r2SCAN ΔSCF on r2SCAN+rVV10 geometries gives a Hf atom (in BCl3HHfO2; bonded to 2 O and 3 Cl, and to O of the surface) of the adsorbed product of the step B-O-H* + HfCl4 → B-O-HfCl3* + HCl (earlier: BCl3 binds at O-H and loses Cl as HCl, then H2O replaces the grafted group's Cl with OH, releasing HCl (twice)) on hydroxylated α-cristobalite SiO₂(101) (single silanols, 4.9 OH/nm²) (θ = 0.61 nm⁻²) (remark: not checked against measurements; the product may have lower forms; less sure for a transition metal in a compound) a core-level Hf 4f7/2 binding-energy shift (relative to Hf bonded to 4 Cl in gaseous HfCl4) of -1.30 eV, an initial-state part of the Hf 4f7/2 shift (relative to Hf bonded to 4 Cl in gaseous HfCl4) of -0.71 eV and a final-state (screening) part of the Hf 4f7/2 shift (relative to Hf bonded to 4 Cl in gaseous HfCl4) of -0.59 eV.
a mean-field microkinetic model on r2SCAN+rVV10//rev-vdW-DF2 (worse than guessing on published processes) predicts that thermal atomic layer deposition of Ru on Ru(0001) from Ru₃(CO)₁₂ and O₂, with Ru₃(CO)₁₂ dosed first (doses: 10 Pa for 2 s then 100 Pa for 10 s, with 5 s purges) (remark: this model missed its lab check; the model has no sink for the precursor's carbon, so any that stays limits growth; unlimited, CVD-like growth from an endless supply of gas) has a net Ru growth per cycle (200 °C) of 89 atoms/nm².
transition-state theory on r2SCAN+rVV10 gives the reaction Te (adatom) + As (top layer) → Te (top layer) + As (adatom) (an adatom's exchange into the top layer) on adsorbate-free InAs(110) (A = 1.57 nm² per surface cell) (remark: not checked against measurements; a lower path may exist) a log10 of the rate constant of crossing the barrier in s⁻¹ (400 °C) of 3.6, a log10 of the rate constant of crossing the barrier in s⁻¹ (550 °C) of 5.2 and a log10 of the rate constant of crossing the barrier in s⁻¹ (700 °C) of 6.4.
ωB97M-V//ωB97X-D3(BJ) predicts that the reaction TiOBr₂⁺(g) → TiBr₂⁺(g) + O(g) (remark: not checked against measurements; unsure, as CCSD(T) disagrees) has a dissociation energy at 0 K of 4.02 eV.
r2SCAN-D4/SMD//B3LYP-D4 with 12 explicit outer waters predicts that the reaction [Fe(H₂O)₆]³⁺ + C₂H₂N₃⁻ ⇌ [Fe(C₂H₃N₃)(OH)(H₂O)₄]²⁺ + H₂O in aqueous solution (ligand, in any protonation state: 1,2,3-triazole) (remark: the same calculation in ωB97M-V/SMD missed its lab check; the method's mean absolute error on like measurements is 1.9 log units) has a log10 of the binding constant at 25 °C of 6.9.
RPBE gives Cu at the Σ3(112)[1-10] symmetric tilt GB in fcc Ir (1.38 at/nm² of solute) (remark: the same calculation in r2SCAN missed its lab check) a segregation energy from its most stable site in bulk Ir (negative if bound) (most stable site) of -0.19 eV.
r2SCAN+rVV10 predicts that acetylacetone (enol) adsorbed on bare monoclinic WO3(001) (coverage 0.92 per nm², intact) has a shortest bond from adsorbate O to surface W of 2.27 Å, a largest change in O-H bond length on adsorption of -0.049 Å, a largest change in C-O bond length on adsorption of 0.018 Å and a largest change in C-C bond length on adsorption of -0.013 Å.
DFT (PBEsol) predicts that a Li-for-Al substitution in w-AlN (uncharged, 2 unpaired e⁻) (remark: its small supercell probably lowers the symmetry; rough, as its electronic state depends on the k-points; sensitive to a small gap between the defect's levels) has an on-site force constant of Li (softest direction) of 3.3 eV/Å², an on-site force constant of Li (intermediate direction) of 4.8 eV/Å² and an on-site force constant of Li (stiffest direction) of 6.1 eV/Å².
ωB97X-D3(BJ) gives gaseous Ru(cyclo[C(CH(CH2)(CH3))CHCHC(CH3)CHCH])(tmm) (tmm: trimethylenemethane) a dipole moment of 2.60 D.
PBEsol on rescaled r2SCAN geometries predicts that a freestanding 1.14-nm-thick (100)-oriented thin film of cubic Rh in Fm-3m, no. 225 (slab of 6 atomic layers, ordered O adlayer (6.9 atoms/nm²) on the top surface) (remark: this method missed its lab check on elements' work functions) has a work function (mean of the top and bottom faces) of 5.47 eV.
HSE06 ΔSCF on r2SCAN+rVV10 geometries predicts that a surface Zn atom (bonded to 3 O and 2 F; 1.1 Å below the surface's top heavy atom; one of 6 alike) of fluorinated wurtzite ZnO(0001), with 5.6 bridging F per nm² (remark: its lab check passed, but had no case like this; the slab has an unscreened polarization field; the slab's own field lowers the top's lines by roughly 0.2 eV against the substrate's) has a core-level Zn 2p3/2 binding-energy shift (relative to the substrate's own line) of 0.58 eV.
r2SCAN + Boltzmann transport with a constant relaxation time predicts that L10 PtZn in P4/mmm, no. 123 (r2SCAN-relaxed structure) (remark: this method missed its lab check on Hall coefficients for a constant mean free path) has an ordinary weak-field Hall coefficient at 295 K (negative if electron-like) (field along a) of -0.176 ×10⁻¹⁰ m³/C, an ordinary weak-field Hall coefficient at 295 K (negative if electron-like) (field along c) of 1.61 ×10⁻¹⁰ m³/C and an ordinary weak-field Hall coefficient at 295 K (negative if electron-like) (averaged over directions) of 0.419 ×10⁻¹⁰ m³/C.
HISS predicts that V_O in amorphous In-Ga-O (In:Ga = 1:2 at. ratio) (remark: a learned potential made the glass; not checked against measurements; only 15 of 32 sites gave a value; in r2SCAN it would probably ionise first at most sites; a larger cell would probably lower r2SCAN's barrier at most sites) has a standard deviation over sites of the lowest single-hop barrier (charge 0, the vacancy moves) of 0.80 eV.
r2SCAN + T-matrix and Boltzmann transport gives interstitial Mg in zinc-blende GeSi in F-43m (ordered model, charge +2, no free-carrier scattering, 1e20 defects/cm³) (remark: this method missed its lab check on dopants that give free carriers; the real, disordered material conducts heat much less well) a lattice thermal conductivity at 200 K of 124 W/(m K), a lattice thermal conductivity at 400 K of 66.8 W/(m K) and a lattice thermal conductivity at 600 K of 46.6 W/(m K).
transition-state theory on ωB97M(2)//PBE0-D3(BJ) gives the gas-phase reaction SiH3(NiPr2) + NH3 → SiH3(NH2) + HNiPr2 (remark: not checked against measurements; the barrier from the reactants' complex may be much higher) a log10 of the rate per molecule in s⁻¹ under 100 Pa of the co-reactant (200 °C) of -12.2, a log10 of the rate per molecule in s⁻¹ under 100 Pa of the co-reactant (300 °C) of -9.7 and a log10 of the rate per molecule in s⁻¹ under 100 Pa of the co-reactant (400 °C) of -8.0.
RPBE ΔSCF on r2SCAN+rVV10 geometries predicts that a surface N atom (bonded to 3 Ti, and to Mo of the adsorbate; 0.1 Å above the adsorbate-free surface's top heavy atom) beside the adsorbed product of the step N-H* + MoO2Cl2 → N-MoO2Cl* + HCl on TiN(111) with a full NH adlayer extending the nitrogen sublattice (θ = 1.08 nm⁻²) (remark: its lab check passed, but had no case like this; an idealized termination; the product may have lower forms) has a core-level N 1s binding energy (from the Fermi level, calibrated to one measured line) of 396.73 eV and a core-level N 1s binding-energy shift (relative to the substrate's own line) of -0.48 eV.
detailed balance with unit sticking on r2SCAN+rVV10//rev-vdW-DF2 predicts that CH₃NH₂ on the Si-terminated (111) surface of NiSi₂ (remark: the same calculation in rev-vdW-DF2 missed its lab check on binding energies) has a log10 of the desorption rate constant in s⁻¹ (200 °C) of 4.1, a log10 of the desorption rate constant in s⁻¹ (300 °C) of 6.2 and a log10 of the desorption rate constant in s⁻¹ (400 °C) of 7.7.
rev-vdW-DF2 on r2SCAN+rVV10 geometries predicts that one NH3 molecule in amorphous organosilicate dielectric (SiCOH) averaging 0.33 methyl groups per silicon atom (simulated as Si₃₀C₁₀O₅₅H₃₀) (most stable location in one simulation box, center-to-nearest-atom distance in undisturbed glass: 2.68 Å, shortest H···H contact: 2.51 Å) (remark: not checked against measurements; the glass is a bond-switching model) has a solution energy (from the free gas, negative if bound) of -0.42 eV.
CCSD(T)//ωB97X-D3(BJ) gives CCl₂CCl⁻ formation by electron attachment to gas-phase C₂Cl₄ with loss of a neutral chlorine atom (parent molecule: tetrachloroethylene) (remark: not checked against measurements) a thermochemical threshold energy at 0 K of 1.15 eV.
r2SCAN-D4//ωB97X-D3(BJ) predicts that the gas-phase dissociative ionization e⁻ + pyrrole → C4H4N⁺ (SMILES C1=C[N]C=C1) + H + 2 e⁻ (remark: a ground state's spin is unsure) has a thermochemical threshold energy at 0 K of 13.25 eV.
r2SCAN molecular dynamics predicts that a recoiling O atom in HfO2 (monoclinic baddeleyite structure, axes a < b < c, β = 99°, bonded to 4 Hf, 192-atom cell at 0 K, kicked along [0.17 -1 0.28], 30° from pointing at a bonded neighbour, on a line that passes 1.1 Å from the Hf atom 1.9 Å ahead, one trajectory after a recoil of 35.7 eV) has a kinetic energy of the struck atom (at 315.08 fs) of 0.14 eV and a kinetic energy of the struck atom (at 468.82 fs) of 0.09 eV.
HSE06 on r2SCAN geometries predicts that a Ga atom (bonded to 5 O; to 4 O without the defect; 2.51 Å from the defect) at interstitial H (charge -1; as a hydroxyl; nearest metals Zn at 2.5 Å, Ga at 2.5 Å, In at 2.7 Å, In at 2.8 Å and Ga at 3.0 Å) in In-Ga-Zn oxide (amorphous, 3:2:1 metal atomic ratio) (remark: such values missed their lab check; a learned potential made the glass; metals trap two of the electrons, and in HSE06 such forms are almost never as stable as charge +1) has a quadrupole coupling C_Q of ⁷¹Ga of -17.9 MHz.
r2SCAN-D4/SMD//B3LYP-D4 with 12 explicit outer waters predicts that the ligand substitution reaction [Ga(H₂O)₆]³⁺ + CH₄N₂S → [Ga(CH₄N₂S)(H₂O)₅]³⁺ + H₂O in water (ligand, in any protonation state: thiourea) (remark: the same calculation in ωB97M-V/SMD missed its lab check; the method's mean absolute error on like measurements is 1.9 log units; a structure keeps a stray imaginary mode) has a log10 of the binding constant at 25 °C of -3.4.
r2SCAN+rVV10 predicts that antipolar orthorhombic (Pbca) Hf₀.₅Zr₀.₅O₂ doped with 12.5 cat.% Ce (zero pressure, one Hf₁₄Zr₁₄Ce₄O₆₄ SQS) (remark: not checked against measurements) has a theoretical band gap (counting any defect levels) of 2.4 eV.
r2SCAN meta-GGA gives the O self-interstitial in monoclinic InGaZnO₄ in P2/m, no. 10 (row-ordered Ga/Zn, charge state -2) a Bader charge of Zn (one atom 2.5 Å from the defect's centre) of 1.35 e, a Bader charge of O (mean over 2 atoms 2.5 Å from the defect's centre) of -1.31 e, a Bader charge of O (mean over 2 atoms 2.6 Å from the defect's centre) of -1.31 e, a Bader charge of Ga (one atom 2.6 Å from the defect's centre) of 1.94 e, a Bader charge of O (one atom 3.3 Å from the defect's centre) of -1.31 e and a Bader charge of O (mean over 2 atoms 3.5 Å from the defect's centre) of -1.31 e.
r2SCAN meta-GGA predicts that Mo on Hf's site in a stack of monoclinic HfO2(010) between Mo(110) electrodes (2.2 Å from the electrode's outer plane at interface 1, at a site bonded to 1 Mo + 5 O, 9.4×10¹³ per cm²) (remark: one site in one model; includes a wider rearrangement of the stack; not checked against measurements) has a formation energy at the electrode's Fermi level (against bcc Mo and hcp Hf) of 3.77 eV.
a collision-limit estimate on ωB97M-V//PBE0-D3(BJ) predicts that the gas-phase reaction Y(OH)3 → Y(OH)2 + OH (remark: not checked against measurements) has a log10 of an upper bound on the high-pressure rate constant in s⁻¹ (200 °C) of -39.9, a log10 of an upper bound on the high-pressure rate constant in s⁻¹ (300 °C) of -29.9 and a log10 of an upper bound on the high-pressure rate constant in s⁻¹ (400 °C) of -22.8.
DD-PBE0 + transition-state theory with r2SCAN prefactors predicts that oxygen vacancy in amorphous indium–gallium–zinc oxide (In:Ga:Zn atomic ratio 1:1:2) (model 5 (162 atoms/cell)) (remark: a learned potential made the glass; not checked against measurements) has an activation energy of the defect's diffusivity (charge +2, 100 to 400 °C) of 1.27 eV and a log10 of the diffusivity's Arrhenius prefactor in cm²/s (charge +2, 100 to 400 °C) of -1.6.
HSE06 on r2SCAN geometries gives slip by 1/3[1-100] on (0001) in SiC in P63mc (6H polytype, in the glide set, under 3% tensile strain along the plane's normal, counting the work against that constant stress) (remark: not checked against measurements) a unstable stacking fault energy (relaxed only along the normal) of 3002 mJ/m² and a fault energy after the whole slip (relaxed only along the normal) of 1.9 mJ/m².
RPBE ΔSCF on r2SCAN+rVV10 geometries predicts that a surface Co atom (bonded to 7 Si, and to Se of the adsorbate; 0.5 Å below the adsorbate-free surface's top heavy atom) beside reacted H2Se (split into HSe (on Co and Si) and H (on Co)) on CoSi₂(111) without adsorbates, its outer trilayer consisting of one Co plane between two Si planes (θ = 0.91 nm⁻²) (remark: its lab check passed, but had no case like this; other products may be lower) has a core-level Co 2p3/2 binding-energy shift (relative to the substrate's own line) of -0.21 eV.
LC-ωPBE-D3(BJ)/SMD//B3LYP-D4 predicts that the aqueous cleavage of the Si-Si bond of Si(NH2)3-SiH3 (a cluster model of silicon-rich nitride) by HF (3 added explicit waters, c(etchant) = 1 mol/L, along the associative path) (remark: this method missed its lab check; the change with temperature is unreliable; probably overstates the barrier, as another protonated group would leave first) has a log10 of the Eyring rate per bond in s⁻¹ (80 °C, 1 mol/L of etchant) of 3.7.
HSE06 on r2SCAN geometries gives an O atom (bonded to 2 Ga and 1 Zn; 3.94 Å from the defect) at interstitial H (charge +1; as a hydroxyl; nearest metals Ga at 2.3 Å, Zn at 2.4 Å, Ga at 3.3 Å, Zn at 3.3 Å and Zn at 3.4 Å) in amorphous In-Ga-Zn oxide (In:Ga:Zn = 1:3:2) (remark: such values missed their lab check; a learned potential made the glass) a quadrupole coupling C_Q of ¹⁷O of 5.80 MHz.